Relaxed structures from a DFT study of Si2H6 adsorbed on Ni/Si-terminated NiSi(111) precovered with 0.6 iPr-dad per nm²

They can include metastable forms and reference structures, such as a clean host or a free molecule. Learned potentials proposed many of the starting structures, and made any amorphous part.

A slab (C8H22N2Ni56Si66), relaxed in rev-vdW-DF2 with the first 68 atoms held:
154
Lattice="12.7812 0 0 -2.3901 12.0786 0 0 0 27.5" pbc="T T F"
Si 12.391 1.375 6
Si 5.402 4.395 6
Si 11.195 7.415 6
Si 4.207 10.434 6
Ni 7.761 0.351 6.214
Ni 0.773 3.371 6.214
Ni 6.566 6.391 6.214
Ni -0.422 9.41 6.214
Si 2.795 2.331 6.349
Si 8.588 5.351 6.349
Si 1.6 8.37 6.349
Si 7.393 11.39 6.349
Si 8.068 2.721 6.425
Si 1.08 5.741 6.425
Si 6.873 8.76 6.425
Si -0.115 11.78 6.425
Ni 10.09 1.681 6.56
Ni 3.102 4.701 6.56
Ni 8.895 7.721 6.56
Ni 1.907 10.74 6.56
Si 5.46 0.657 6.774
Si 11.253 3.677 6.774
Si 4.265 6.697 6.774
Si 10.058 9.716 6.774
Ni 4.741 2.824 7.511
Ni 10.534 5.844 7.511
Ni 3.546 8.863 7.511
Ni 9.339 11.883 7.511
Ni 1.213 1.257 7.78
Ni 7.007 4.277 7.78
Ni 0.018 7.296 7.78
Ni 5.811 10.316 7.78
Si 7.483 0.404 8.517
Si 0.494 3.424 8.517
Si 6.288 6.443 8.517
Si -0.701 9.463 8.517
Ni 8.646 2.4 8.731
Ni 1.658 5.42 8.731
Ni 7.451 8.439 8.731
Ni 0.463 11.459 8.731
Si 10.668 1.36 8.866
Si 3.16 1.75 8.942
Si 3.68 4.379 8.866
Si 8.953 4.77 8.942
Si 9.473 7.399 8.866
Si 1.965 7.789 8.942
Si 2.485 10.419 8.866
Si 7.758 10.809 8.942
Ni 5.182 0.71 9.077
Ni 10.975 3.73 9.077
Ni 3.987 6.749 9.077
Ni 9.78 9.769 9.077
Si 6.345 2.706 9.291
Si -0.643 5.725 9.291
Si 5.15 8.745 9.291
Si -1.838 11.765 9.291
Ni -0.167 1.853 10.028
Ni 5.627 4.873 10.028
Ni -1.362 7.892 10.028
Ni 4.432 10.912 10.028
Ni 9.087 0.286 10.296
Ni 2.099 3.305 10.296
Ni 7.892 6.325 10.296
Ni 0.903 9.345 10.296
Si 8.368 2.453 11.033
Si 1.38 5.472 11.033
Si 7.173 8.492 11.033
Si 0.185 11.512 11.033
Ni 2.543 7.459 11.218
Ni 8.324 10.488 11.248
Ni 3.725 1.444 11.275
Ni 9.526 4.467 11.268
Si 5.728 0.349 11.424
Si 11.011 0.789 11.447
Si 11.546 3.396 11.402
Si 4.039 3.806 11.416
Si 4.557 6.422 11.408
Si 10.339 9.425 11.412
Si 9.843 6.825 11.455
Si 2.837 9.814 11.5
Ni 6.054 2.729 11.585
Ni -0.921 5.761 11.589
Ni 4.872 8.774 11.575
Ni -2.14 11.799 11.558
Si 7.244 4.723 11.738
Si 1.43 1.714 11.795
Si 0.263 7.761 11.79
Si 6.032 10.798 11.778
Ni 7.672 0.888 12.533
Ni -0.489 9.938 12.531
Ni 0.7 3.901 12.578
Ni 6.431 6.939 12.677
Ni 2.961 5.328 12.803
Ni 8.737 8.362 12.847
Ni 9.943 2.333 12.854
Ni 1.743 11.371 12.87
Ni 11.476 0.411 13.643
Ni 4.471 3.403 13.629
Si 2.244 7.374 13.619
Si 7.956 10.403 13.64
Si 3.337 1.348 13.662
Si 9.237 4.376 13.683
Ni 10.309 6.466 13.674
Ni 3.372 9.486 13.729
Ni 6.882 4.484 13.898
Si -1.747 11.386 13.892
Si 6.347 2.246 13.98
Si 11.894 2.832 13.961
Si -0.49 5.39 13.965
Si 4.915 5.659 13.982
Ni -0.138 7.655 13.976
Si 5.457 8.557 14.019
Si 10.705 8.866 13.968
Ni 5.644 10.774 13.969
Si 3.678 11.877 14.046
Ni 1.016 1.603 14.052
Si 9.29 0.557 14.233
Si 8.084 6.521 14.206
Si 1.132 9.537 14.238
Si 2.273 3.619 14.283
N 5.003 6.306 15.608
H 2.055 4.081 15.699
C 5.512 7.639 15.842
H 9.987 7.041 16.027
N 7.917 7.133 15.967
H 4.085 4.62 16.343
Si 0.947 1.555 16.354
H 2.397 6.472 16.431
C 6.85 7.76 16.403
H 4.811 8.252 16.433
C 4.377 5.605 16.75
C 9.181 7.185 16.77
H 9.291 9.366 16.774
H 0.465 0.218 16.867
H 2.308 1.735 16.98
H 10.865 2.815 17.04
H -0.196 4.5 17.188
H 9.06 5.047 17.176
H 6.989 8.471 17.226
C 3.111 6.305 17.252
Si -0.495 3.058 17.462
H 6.262 4.816 17.493
C 9.419 8.519 17.467
C 9.207 5.992 17.722
H 3.337 7.277 17.719
H 10.456 8.538 17.83
C 5.38 5.352 17.873
H 2.615 5.681 18.01
H 10.184 5.945 18.224
H 5.713 6.296 18.336
H 8.764 8.668 18.34
H 8.421 6.08 18.488
H 4.914 4.745 18.663
H -0.44 2.873 18.952

A slab (C8H22N2Ni56Si66), relaxed in rev-vdW-DF2 with the first 68 atoms held:
154
Lattice="12.7812 0 0 -2.3901 12.0786 0 0 0 27.5" pbc="T T F"
Si 12.391 1.375 6
Si 5.402 4.395 6
Si 11.195 7.415 6
Si 4.207 10.434 6
Ni 7.761 0.351 6.214
Ni 0.773 3.371 6.214
Ni 6.566 6.391 6.214
Ni -0.422 9.41 6.214
Si 2.795 2.331 6.349
Si 8.588 5.351 6.349
Si 1.6 8.37 6.349
Si 7.393 11.39 6.349
Si 8.068 2.721 6.425
Si 1.08 5.741 6.425
Si 6.873 8.76 6.425
Si -0.115 11.78 6.425
Ni 10.09 1.681 6.56
Ni 3.102 4.701 6.56
Ni 8.895 7.721 6.56
Ni 1.907 10.74 6.56
Si 5.46 0.657 6.774
Si 11.253 3.677 6.774
Si 4.265 6.697 6.774
Si 10.058 9.716 6.774
Ni 4.741 2.824 7.511
Ni 10.534 5.844 7.511
Ni 3.546 8.863 7.511
Ni 9.339 11.883 7.511
Ni 1.213 1.257 7.78
Ni 7.007 4.277 7.78
Ni 0.018 7.296 7.78
Ni 5.811 10.316 7.78
Si 7.483 0.404 8.517
Si 0.494 3.424 8.517
Si 6.288 6.443 8.517
Si -0.701 9.463 8.517
Ni 8.646 2.4 8.731
Ni 1.658 5.42 8.731
Ni 7.451 8.439 8.731
Ni 0.463 11.459 8.731
Si 10.668 1.36 8.866
Si 3.16 1.75 8.942
Si 3.68 4.379 8.866
Si 8.953 4.77 8.942
Si 9.473 7.399 8.866
Si 1.965 7.789 8.942
Si 2.485 10.419 8.866
Si 7.758 10.809 8.942
Ni 5.182 0.71 9.077
Ni 10.975 3.73 9.077
Ni 3.987 6.749 9.077
Ni 9.78 9.769 9.077
Si 6.345 2.706 9.291
Si -0.643 5.725 9.291
Si 5.15 8.745 9.291
Si -1.838 11.765 9.291
Ni -0.167 1.853 10.028
Ni 5.627 4.873 10.028
Ni -1.362 7.892 10.028
Ni 4.432 10.912 10.028
Ni 9.087 0.286 10.296
Ni 2.099 3.305 10.296
Ni 7.892 6.325 10.296
Ni 0.903 9.345 10.296
Si 8.368 2.453 11.033
Si 1.38 5.472 11.033
Si 7.173 8.492 11.033
Si 0.185 11.512 11.033
Ni 2.543 7.459 11.218
Ni 8.325 10.488 11.248
Ni 3.725 1.444 11.276
Ni 9.526 4.467 11.268
Si 5.728 0.349 11.424
Si 11.011 0.789 11.447
Si 11.546 3.396 11.402
Si 4.039 3.806 11.416
Si 4.557 6.422 11.407
Si 10.34 9.425 11.411
Si 9.843 6.825 11.455
Si 2.837 9.814 11.5
Ni 6.054 2.729 11.585
Ni -0.921 5.761 11.589
Ni 4.872 8.774 11.575
Ni -2.14 11.799 11.558
Si 7.243 4.723 11.738
Si 1.43 1.714 11.795
Si 0.264 7.761 11.79
Si 6.032 10.798 11.778
Ni 7.673 0.887 12.533
Ni -0.489 9.938 12.53
Ni 0.7 3.901 12.578
Ni 6.432 6.939 12.677
Ni 2.962 5.328 12.803
Ni 8.737 8.362 12.847
Ni 9.943 2.333 12.855
Ni 1.743 11.37 12.87
Ni 11.476 0.411 13.644
Ni 4.471 3.402 13.627
Si 2.244 7.374 13.62
Si 7.957 10.403 13.639
Si 3.337 1.347 13.662
Si 9.239 4.377 13.684
Ni 10.31 6.466 13.673
Ni 3.372 9.486 13.729
Ni 6.884 4.484 13.899
Si -1.747 11.386 13.892
Si 6.348 2.246 13.98
Si 11.894 2.832 13.961
Si -0.49 5.39 13.966
Si 4.915 5.658 13.979
Ni -0.138 7.655 13.976
Si 5.455 8.555 14.02
Si 10.706 8.866 13.966
Ni 5.644 10.773 13.969
Si 3.679 11.877 14.045
Ni 1.016 1.603 14.052
Si 9.289 0.557 14.233
Si 8.085 6.522 14.206
Si 1.132 9.537 14.238
Si 2.273 3.619 14.283
N 5.008 6.299 15.607
H 2.058 4.082 15.699
C 5.511 7.634 15.843
N 7.918 7.138 15.966
H 9.989 7.052 16.024
H 4.099 4.606 16.337
Si 0.951 1.554 16.354
C 6.849 7.761 16.402
H 4.808 8.244 16.434
H 2.414 6.46 16.458
C 4.395 5.588 16.749
H 9.284 9.383 16.748
C 9.183 7.201 16.766
H 0.47 0.217 16.868
H 2.313 1.734 16.979
H 10.87 2.815 17.044
H -0.189 4.5 17.19
H 9.071 5.067 17.194
H 6.985 8.475 17.223
C 3.135 6.283 17.271
C 9.418 8.543 17.449
Si -0.49 3.057 17.465
H 6.29 4.794 17.465
C 9.215 6.018 17.73
H 3.366 7.248 17.748
H 10.457 8.571 17.807
C 5.411 5.326 17.86
H 2.644 5.649 18.025
H 10.194 5.979 18.231
H 5.748 6.266 18.327
H 8.767 8.698 18.323
H 8.431 6.111 18.497
H 4.954 4.711 18.649
H -0.432 2.871 18.954

A slab (C8H22N2Ni56Si66), relaxed in rev-vdW-DF2 with the first 68 atoms held:
154
Lattice="12.7812 0 0 -2.3901 12.0786 0 0 0 27.5" pbc="T T F"
Si 12.391 1.375 6
Si 5.402 4.395 6
Si 11.195 7.415 6
Si 4.207 10.434 6
Ni 7.761 0.351 6.214
Ni 0.773 3.371 6.214
Ni 6.566 6.391 6.214
Ni -0.422 9.41 6.214
Si 2.795 2.331 6.349
Si 8.588 5.351 6.349
Si 1.6 8.37 6.349
Si 7.393 11.39 6.349
Si 8.068 2.721 6.425
Si 1.08 5.741 6.425
Si 6.873 8.76 6.425
Si -0.115 11.78 6.425
Ni 10.09 1.681 6.56
Ni 3.102 4.701 6.56
Ni 8.895 7.721 6.56
Ni 1.907 10.74 6.56
Si 5.46 0.657 6.774
Si 11.253 3.677 6.774
Si 4.265 6.697 6.774
Si 10.058 9.716 6.774
Ni 4.741 2.824 7.511
Ni 10.534 5.844 7.511
Ni 3.546 8.863 7.511
Ni 9.339 11.883 7.511
Ni 1.213 1.257 7.78
Ni 7.007 4.277 7.78
Ni 0.018 7.296 7.78
Ni 5.811 10.316 7.78
Si 7.483 0.404 8.517
Si 0.494 3.424 8.517
Si 6.288 6.443 8.517
Si -0.701 9.463 8.517
Ni 8.646 2.4 8.731
Ni 1.658 5.42 8.731
Ni 7.451 8.439 8.731
Ni 0.463 11.459 8.731
Si 10.668 1.36 8.866
Si 3.16 1.75 8.942
Si 3.68 4.379 8.866
Si 8.953 4.77 8.942
Si 9.473 7.399 8.866
Si 1.965 7.789 8.942
Si 2.485 10.419 8.866
Si 7.758 10.809 8.942
Ni 5.182 0.71 9.077
Ni 10.975 3.73 9.077
Ni 3.987 6.749 9.077
Ni 9.78 9.769 9.077
Si 6.345 2.706 9.291
Si -0.643 5.725 9.291
Si 5.15 8.745 9.291
Si -1.838 11.765 9.291
Ni -0.167 1.853 10.028
Ni 5.627 4.873 10.028
Ni -1.362 7.892 10.028
Ni 4.432 10.912 10.028
Ni 9.087 0.286 10.296
Ni 2.099 3.305 10.296
Ni 7.892 6.325 10.296
Ni 0.903 9.345 10.296
Si 8.368 2.453 11.033
Si 1.38 5.472 11.033
Si 7.173 8.492 11.033
Si 0.185 11.512 11.033
Ni 3.722 1.414 11.209
Ni 9.511 4.441 11.234
Ni 8.344 10.482 11.206
Ni 2.538 7.491 11.258
Si 5.737 0.368 11.399
Si 11.519 3.37 11.407
Si 4.544 6.398 11.397
Si 9.832 6.815 11.437
Si 10.363 9.453 11.394
Si 11.023 0.752 11.492
Si 2.851 9.849 11.457
Ni 6.029 2.746 11.579
Si 4.014 3.769 11.565
Ni -0.933 5.75 11.584
Ni 4.867 8.782 11.587
Ni -2.113 11.8 11.575
Si 0.259 7.745 11.744
Si 1.442 1.737 11.771
Si 7.218 4.744 11.834
Si 6.067 10.769 11.783
Ni 7.711 0.867 12.493
Ni 0.681 3.905 12.492
Ni 6.486 6.931 12.584
Ni -0.558 9.981 12.694
Ni 8.771 8.377 12.809
Ni 1.751 11.402 12.842
Ni 9.94 2.305 12.854
Ni 2.942 5.336 12.875
Si 3.355 1.389 13.594
Si 9.223 4.361 13.613
Si 8.065 10.45 13.598
Ni 11.564 0.466 13.729
Ni 10.331 6.452 13.66
Si 2.242 7.419 13.668
Ni 3.318 9.516 13.682
Si 6.535 2.331 13.842
Ni 4.518 3.497 13.931
Si 4.841 5.982 13.949
Ni -0.088 7.538 13.909
Ni 1.067 1.729 13.958
Si 11.879 2.846 14.048
Si -0.552 5.288 13.991
Si 5.306 8.473 13.969
Si 10.73 8.716 13.994
Ni 5.669 10.715 13.974
Si -1.55 11.593 14.031
Si 3.721 11.911 13.958
Ni 6.867 4.687 14.136
Si 8.166 6.636 14.171
Si 1.097 9.584 14.229
Si 9.315 0.518 14.268
Si 2.159 3.672 14.314
H 4.179 3.371 15.488
N 10.766 9.346 15.627
H 7.083 4.886 15.711
C -1.518 10.681 15.867
Si 5.56 4.196 15.999
N 0.902 10.221 15.979
H 2.969 10.088 16.084
H 9.861 7.646 16.344
H 8.105 9.406 16.327
C -0.18 10.827 16.414
H 4.676 0.423 16.546
H -2.224 11.295 16.45
H 3.146 6.2 16.711
C 10.108 8.647 16.749
C 2.157 10.336 16.791
H 6.064 3.092 16.889
Si 4.512 5.901 17.246
C 8.797 9.312 17.178
H -0.049 11.556 17.223
H 5.329 7.156 17.251
C 2.412 11.739 17.331
H 1.965 8.271 17.454
H -0.799 7.931 17.587
H 8.963 10.316 17.6
H 3.451 11.795 17.685
C 11.069 8.445 17.92
C 2.137 9.269 17.883
H 8.305 8.704 17.952
H 1.761 11.993 18.182
H 3.105 9.257 18.405
H -1.429 9.408 18.375
H 1.345 9.475 18.619
H 4.351 5.453 18.67
H 10.59 7.837 18.702

A slab (C8H22N2Ni56Si66), relaxed in rev-vdW-DF2 with the first 68 atoms held:
154
Lattice="12.7812 0 0 -2.3901 12.0786 0 0 0 27.5" pbc="T T F"
Si 12.391 1.375 6
Si 5.402 4.395 6
Si 11.195 7.415 6
Si 4.207 10.434 6
Ni 7.761 0.351 6.214
Ni 0.773 3.371 6.214
Ni 6.566 6.391 6.214
Ni -0.422 9.41 6.214
Si 2.795 2.331 6.349
Si 8.588 5.351 6.349
Si 1.6 8.37 6.349
Si 7.393 11.39 6.349
Si 8.068 2.721 6.425
Si 1.08 5.741 6.425
Si 6.873 8.76 6.425
Si -0.115 11.78 6.425
Ni 10.09 1.681 6.56
Ni 3.102 4.701 6.56
Ni 8.895 7.721 6.56
Ni 1.907 10.74 6.56
Si 5.46 0.657 6.774
Si 11.253 3.677 6.774
Si 4.265 6.697 6.774
Si 10.058 9.716 6.774
Ni 4.741 2.824 7.511
Ni 10.534 5.844 7.511
Ni 3.546 8.863 7.511
Ni 9.339 11.883 7.511
Ni 1.213 1.257 7.78
Ni 7.007 4.277 7.78
Ni 0.018 7.296 7.78
Ni 5.811 10.316 7.78
Si 7.483 0.404 8.517
Si 0.494 3.424 8.517
Si 6.288 6.443 8.517
Si -0.701 9.463 8.517
Ni 8.646 2.4 8.731
Ni 1.658 5.42 8.731
Ni 7.451 8.439 8.731
Ni 0.463 11.459 8.731
Si 10.668 1.36 8.866
Si 3.16 1.75 8.942
Si 3.68 4.379 8.866
Si 8.953 4.77 8.942
Si 9.473 7.399 8.866
Si 1.965 7.789 8.942
Si 2.485 10.419 8.866
Si 7.758 10.809 8.942
Ni 5.182 0.71 9.077
Ni 10.975 3.73 9.077
Ni 3.987 6.749 9.077
Ni 9.78 9.769 9.077
Si 6.345 2.706 9.291
Si -0.643 5.725 9.291
Si 5.15 8.745 9.291
Si -1.838 11.765 9.291
Ni -0.167 1.853 10.028
Ni 5.627 4.873 10.028
Ni -1.362 7.892 10.028
Ni 4.432 10.912 10.028
Ni 9.087 0.286 10.296
Ni 2.099 3.305 10.296
Ni 7.892 6.325 10.296
Ni 0.903 9.345 10.296
Si 8.368 2.453 11.033
Si 1.38 5.472 11.033
Si 7.173 8.492 11.033
Si 0.185 11.512 11.033
Ni 3.727 1.419 11.23
Ni 9.524 4.439 11.227
Ni 8.338 10.479 11.215
Ni 2.537 7.489 11.257
Si 5.749 0.371 11.411
Si 11.531 3.368 11.416
Si 4.545 6.406 11.412
Si 9.827 6.805 11.444
Si 10.342 9.432 11.412
Si 11.031 0.748 11.487
Si 4.028 3.791 11.49
Si 2.849 9.85 11.454
Ni 6.051 2.741 11.569
Ni -0.928 5.745 11.579
Ni 4.865 8.788 11.582
Ni -2.111 11.79 11.577
Si 0.257 7.74 11.734
Si 1.441 1.737 11.779
Si 7.232 4.742 11.79
Si 6.057 10.782 11.788
Ni 0.688 3.908 12.536
Ni 6.484 6.922 12.534
Ni 7.69 0.891 12.552
Ni -0.562 9.963 12.678
Ni 9.939 2.29 12.843
Ni 8.747 8.325 12.846
Ni 1.748 11.392 12.846
Ni 2.955 5.357 12.854
Si 3.389 1.379 13.627
Si 9.179 4.33 13.623
Si 8.043 10.398 13.612
Ni 11.564 0.425 13.724
Ni 4.51 3.481 13.722
Ni 10.291 6.427 13.661
Si 2.258 7.404 13.671
Ni 3.313 9.502 13.672
Si 6.44 2.345 13.934
Ni -0.097 7.502 13.895
Si 5.268 8.391 13.95
Ni 1.063 1.72 13.97
Si 11.863 2.811 14.032
Ni 6.836 4.619 13.985
Si -0.618 5.261 13.986
Si 4.91 5.862 14.02
Si 10.724 8.687 13.982
Ni 5.652 10.664 13.97
Si -1.527 11.582 14.026
Si 3.714 11.891 13.969
Si 9.323 0.469 14.23
Si 8.086 6.523 14.228
Si 1.09 9.542 14.2
Si 2.3 3.594 14.255
N 10.756 9.339 15.606
C -1.489 10.659 15.853
N 0.915 10.133 15.967
H 2.986 10.057 16.023
H 9.77 3.637 16.318
H 9.727 7.694 16.288
H 8.148 9.622 16.414
C -0.15 10.757 16.414
H -2.179 11.282 16.445
H 7.985 2.009 16.635
C 10.078 8.65 16.723
C 2.178 10.159 16.771
H 4.672 0.257 16.873
H 2.072 8.004 17.068
H 6.003 4.871 17.206
C 8.848 9.404 17.235
H -0.006 11.455 17.248
Si 8.735 3.136 17.277
H -0.873 7.731 17.452
C 2.409 11.459 17.529
C 2.211 8.92 17.663
H 9.119 10.355 17.722
H 7.948 6.187 17.825
C 11.059 8.31 17.844
H 3.446 11.463 17.896
Si 7.284 4.855 17.97
H 8.321 8.789 17.979
H 3.185 8.856 18.169
H -1.335 9.223 18.326
H 1.419 8.963 18.427
H 1.751 11.567 18.405
H 9.448 2.591 18.476
H 10.555 7.714 18.621
H 6.968 4.66 19.422

A slab (C8H22N2Ni56Si66), relaxed in rev-vdW-DF2 with the first 68 atoms held:
154
Lattice="12.7812 0 0 -2.3901 12.0786 0 0 0 27.5" pbc="T T F"
Si 12.391 1.375 6
Si 5.402 4.395 6
Si 11.195 7.415 6
Si 4.207 10.434 6
Ni 7.761 0.351 6.214
Ni 0.773 3.371 6.214
Ni 6.566 6.391 6.214
Ni -0.422 9.41 6.214
Si 2.795 2.331 6.349
Si 8.588 5.351 6.349
Si 1.6 8.37 6.349
Si 7.393 11.39 6.349
Si 8.068 2.721 6.425
Si 1.08 5.741 6.425
Si 6.873 8.76 6.425
Si -0.115 11.78 6.425
Ni 10.09 1.681 6.56
Ni 3.102 4.701 6.56
Ni 8.895 7.721 6.56
Ni 1.907 10.74 6.56
Si 5.46 0.657 6.774
Si 11.253 3.677 6.774
Si 4.265 6.697 6.774
Si 10.058 9.716 6.774
Ni 4.741 2.824 7.511
Ni 10.534 5.844 7.511
Ni 3.546 8.863 7.511
Ni 9.339 11.883 7.511
Ni 1.213 1.257 7.78
Ni 7.007 4.277 7.78
Ni 0.018 7.296 7.78
Ni 5.811 10.316 7.78
Si 7.483 0.404 8.517
Si 0.494 3.424 8.517
Si 6.288 6.443 8.517
Si -0.701 9.463 8.517
Ni 8.646 2.4 8.731
Ni 1.658 5.42 8.731
Ni 7.451 8.439 8.731
Ni 0.463 11.459 8.731
Si 10.668 1.36 8.866
Si 3.16 1.75 8.942
Si 3.68 4.379 8.866
Si 8.953 4.77 8.942
Si 9.473 7.399 8.866
Si 1.965 7.789 8.942
Si 2.485 10.419 8.866
Si 7.758 10.809 8.942
Ni 5.182 0.71 9.077
Ni 10.975 3.73 9.077
Ni 3.987 6.749 9.077
Ni 9.78 9.769 9.077
Si 6.345 2.706 9.291
Si -0.643 5.725 9.291
Si 5.15 8.745 9.291
Si -1.838 11.765 9.291
Ni -0.167 1.853 10.028
Ni 5.627 4.873 10.028
Ni -1.362 7.892 10.028
Ni 4.432 10.912 10.028
Ni 9.087 0.286 10.296
Ni 2.099 3.305 10.296
Ni 7.892 6.325 10.296
Ni 0.903 9.345 10.296
Si 8.368 2.453 11.033
Si 1.38 5.472 11.033
Si 7.173 8.492 11.033
Si 0.185 11.512 11.033
Ni 3.726 1.42 11.23
Ni 9.524 4.441 11.234
Ni 8.338 10.477 11.215
Ni 2.537 7.489 11.258
Si 5.747 0.372 11.408
Si 11.531 3.369 11.417
Si 4.547 6.407 11.411
Si 9.827 6.808 11.446
Si 10.342 9.432 11.413
Si 11.028 0.748 11.489
Si 4.029 3.791 11.489
Si 2.847 9.851 11.455
Ni 6.053 2.741 11.572
Ni -0.929 5.747 11.58
Ni 4.862 8.79 11.577
Ni -2.112 11.789 11.576
Si 0.258 7.74 11.735
Si 1.44 1.738 11.778
Si 7.232 4.741 11.789
Si 6.057 10.782 11.79
Ni 7.691 0.886 12.543
Ni 0.689 3.911 12.535
Ni 6.484 6.928 12.542
Ni -0.561 9.962 12.678
Ni 9.938 2.291 12.849
Ni 8.748 8.33 12.85
Ni 1.746 11.393 12.846
Ni 2.954 5.356 12.852
Si 3.386 1.379 13.626
Si 9.18 4.326 13.635
Si 8.042 10.407 13.611
Ni 11.562 0.431 13.722
Ni 4.513 3.476 13.719
Ni 10.297 6.431 13.664
Si 2.257 7.404 13.674
Ni 3.31 9.506 13.678
Si 6.444 2.338 13.94
Ni -0.098 7.51 13.897
Si 5.263 8.399 13.932
Ni 1.064 1.73 13.968
Si 11.865 2.817 14.03
Ni 6.834 4.613 13.983
Si -0.606 5.268 13.982
Si 4.906 5.854 14.006
Si 10.723 8.695 13.991
Ni 5.652 10.669 13.973
Si -1.52 11.595 14.011
Si 3.713 11.89 13.967
Si 9.316 0.477 14.244
Si 8.096 6.512 14.202
Si 1.089 9.546 14.205
Si 2.304 3.599 14.256
N 10.73 9.378 15.605
C -1.492 10.691 15.839
N 0.905 10.137 15.968
H 2.964 9.92 16.092
H 9.609 7.797 16.296
C -0.156 10.774 16.408
H -2.174 11.331 16.422
H 8.153 9.819 16.487
H 6.638 7.452 16.593
H 4.774 0.235 16.719
C 10.032 8.724 16.729
C 2.149 10.146 16.803
H 4.384 6.67 17.096
H -0.008 11.468 17.244
H 1.891 8.04 17.303
C 8.871 9.555 17.279
H -0.961 7.694 17.417
C 2.45 11.493 17.45
Si 5.769 6.823 17.637
C 11.011 8.315 17.829
C 2.06 9.002 17.811
H 9.217 10.484 17.759
H 3.48 11.469 17.836
H 6.314 5.475 17.976
H 8.339 8.976 18.047
H -1.323 9.202 18.31
H 1.787 11.716 18.3
H 3.001 8.936 18.375
H 1.239 9.171 18.524
H 10.49 7.742 18.611
H 5.401 9.603 19.169
Si 5.737 8.194 19.545
H 7.07 8.204 20.221
H 4.716 7.723 20.531

A slab (C8H22N2Ni56Si66), relaxed in rev-vdW-DF2 with the first 68 atoms held:
154
Lattice="12.7812 0 0 -2.3901 12.0786 0 0 0 30" pbc="T T F"
Si 12.391 1.375 6
Si 5.402 4.395 6
Si 11.195 7.415 6
Si 4.207 10.434 6
Ni 7.761 0.351 6.214
Ni 0.773 3.371 6.214
Ni 6.566 6.391 6.214
Ni -0.422 9.41 6.214
Si 2.795 2.331 6.349
Si 8.588 5.351 6.349
Si 1.6 8.37 6.349
Si 7.393 11.39 6.349
Si 8.068 2.721 6.425
Si 1.08 5.741 6.425
Si 6.873 8.76 6.425
Si -0.115 11.78 6.425
Ni 10.09 1.681 6.56
Ni 3.102 4.701 6.56
Ni 8.895 7.721 6.56
Ni 1.907 10.74 6.56
Si 5.46 0.657 6.774
Si 11.253 3.677 6.774
Si 4.265 6.697 6.774
Si 10.058 9.716 6.774
Ni 4.741 2.824 7.511
Ni 10.534 5.844 7.511
Ni 3.546 8.863 7.511
Ni 9.339 11.883 7.511
Ni 1.213 1.257 7.78
Ni 7.007 4.277 7.78
Ni 0.018 7.296 7.78
Ni 5.811 10.316 7.78
Si 7.483 0.404 8.517
Si 0.494 3.424 8.517
Si 6.288 6.443 8.517
Si -0.701 9.463 8.517
Ni 8.646 2.4 8.731
Ni 1.658 5.42 8.731
Ni 7.451 8.439 8.731
Ni 0.463 11.459 8.731
Si 10.668 1.36 8.866
Si 3.16 1.75 8.942
Si 3.68 4.379 8.866
Si 8.953 4.77 8.942
Si 9.473 7.399 8.866
Si 1.965 7.789 8.942
Si 2.485 10.419 8.866
Si 7.758 10.809 8.942
Ni 5.182 0.71 9.077
Ni 10.975 3.73 9.077
Ni 3.987 6.749 9.077
Ni 9.78 9.769 9.077
Si 6.345 2.706 9.291
Si -0.643 5.725 9.291
Si 5.15 8.745 9.291
Si -1.838 11.765 9.291
Ni -0.167 1.853 10.028
Ni 5.627 4.873 10.028
Ni -1.362 7.892 10.028
Ni 4.432 10.912 10.028
Ni 9.087 0.286 10.296
Ni 2.099 3.305 10.296
Ni 7.892 6.325 10.296
Ni 0.903 9.345 10.296
Si 8.368 2.453 11.033
Si 1.38 5.472 11.033
Si 7.173 8.492 11.033
Si 0.185 11.512 11.033
Ni 9.533 4.439 11.215
Ni 2.53 7.46 11.229
Ni 8.328 10.479 11.234
Ni 3.731 1.45 11.257
Si 5.739 0.367 11.412
Si 11.021 0.768 11.444
Si 11.537 3.393 11.411
Si 4.551 6.411 11.408
Si 10.334 9.407 11.416
Si 4.043 3.811 11.453
Si 9.833 6.788 11.49
Si 2.833 9.831 11.491
Ni 6.058 2.75 11.581
Ni -0.917 5.75 11.577
Ni 4.856 8.781 11.571
Ni -2.125 11.784 11.578
Si 1.452 1.7 11.733
Si 7.253 4.743 11.788
Si 0.246 7.775 11.779
Si 6.036 10.781 11.794
Ni 7.677 0.883 12.532
Ni 6.493 6.926 12.542
Ni -0.507 9.947 12.533
Ni 0.633 3.923 12.677
Ni 9.942 2.287 12.847
Ni 2.943 5.353 12.844
Ni 8.742 8.33 12.853
Ni 1.76 11.398 12.854
Si 9.237 4.363 13.61
Si 2.198 7.418 13.626
Si 7.981 10.371 13.632
Ni 11.485 0.388 13.66
Si 3.455 1.366 13.672
Ni 4.505 3.465 13.674
Ni 10.364 6.465 13.725
Ni 3.318 9.52 13.722
Ni 1.1 1.463 13.894
Si 6.456 2.348 13.947
Si 5.248 8.379 13.939
Si 11.92 2.648 13.978
Ni 6.846 4.621 13.969
Si -0.336 5.542 14.023
Si 4.909 5.853 13.966
Ni -0.13 7.758 13.97
Si 10.672 8.85 14.031
Ni 5.639 10.656 13.988
Si -1.811 11.302 13.98
Si 3.715 11.902 14.026
Si 9.277 0.484 14.222
Si 2.283 3.505 14.201
Si 8.117 6.51 14.239
Si 1.107 9.633 14.246
N 11.948 3.299 15.603
C -0.301 4.62 15.852
H 4.174 3.987 16.036
N 2.105 4.098 15.967
H 10.941 1.64 16.281
H 9.335 3.544 16.417
C 1.038 4.718 16.415
H -0.993 5.24 16.445
C 11.281 2.6 16.718
C 3.365 4.13 16.775
H 3.496 6.306 16.801
H 3.22 1.989 17.156
C 10.042 3.336 17.234
H 1.18 5.409 17.256
H 0.344 1.703 17.441
C 3.613 5.453 17.487
C 3.373 2.926 17.715
H 10.302 4.291 17.719
C 12.267 2.268 17.836
H 4.649 5.46 17.854
H 9.527 2.715 17.982
H 4.344 2.864 18.228
H -0.139 3.184 18.323
H 2.956 5.6 18.358
H 2.581 3.012 18.474
H 11.771 1.66 18.608
H 1.754 1.14 20.063
H 8.882 11.927 21.008
H 11.27 2.242 21.384
Si 1.42 0.998 21.511
Si 11.878 0.948 21.815
H -0.349 11.819 22.022
H 2.013 2.155 22.247
H 11.547 0.724 23.254
